DFT results

Compound; Symmetry; experiment; Functional; Remark; E_f [eV/atom]
Cu1 Ni2 Sn1; P4/mmm, no. 123; -; GGA-PBEsol; -; -0.2
Ga2 Pd3 Sn1 Sr3; Imm2, no. 44; -; optB88-vdW; doubtful: it includes the strain energy of another functional's geometry; -0.6
C10H8Br2Cl2As2Pt; P-1, no. 2; -; r2SCAN meta-GGA; doubtful: it includes the strain energy of another functional's geometry; 0.0
Cl6 Ga1 Sc1; C2, no. 5; -; r2SCAN meta-GGA; doubtful: it includes the strain energy of another functional's geometry; -1.8
cobalt(II) pyrovanadate; C2/c, no. 15; -; GGA-PBEsol; -; -1.8
Ag4 Cd2 Ge1 Se4 Si1 Te4; C2, no. 5; -; HSE06 hybrid DFT; -; -0.4
B2 NiTi; -; formation enthalpy = -67 kJ/mol (B2); mBEEF; -; -0.4
Cl3 K1 Ti1; P63/mmc, no. 194; -; PET-OMat-S (machine-learned potential); -; -1.8
Co2Cu2Ni3; Cm; -; BEEF-vdW; doubtful: it includes the strain energy of another functional's geometry; 0.1
ordered Cd0.4Hg0.6Se; I-4m2, no. 119; -; r2SCAN meta-GGA; -; -0.5
F6 In1 Tl1; P-3, no. 147; -; GGA-PBEsol; -; -2.1
Co1 Ni1; C2/m, no. 12; -; GGA-PBEsol; -; 0.0
C2 Cd1 V5; Immm, no. 71; -; PET-OMat-S (machine-learned potential); -; -0.2
KTlCdZrS4; I222; -; SCAN; doubtful: it includes the strain energy of another functional's geometry; -1.2
Co1 Cu3 Ni3; I4mm, no. 107; -; N12; doubtful: it includes the strain energy of another functional's geometry; 0.1
TiPdAu; I4mm; -; r2SCAN meta-GGA; -; -0.6